DFT-PBEsol gives the band of the symmetric C-H stretch of CH2 bonded to C and N (the lower in wavenumber of 2 such; one mode per cell) at the reacting site after the step O-H* + Hf(NEtMe)4 → O-Hf(NEtMe)3* + HNEtMe on Si(100)-(2×1) with 0.5 ML OH and 0.5 ML H (one of each on every dimer, OH all on one side of the row) (1.2 nm² supercell) (remark: the product may have lower forms) a harmonic wavenumber of 2851 cm-1.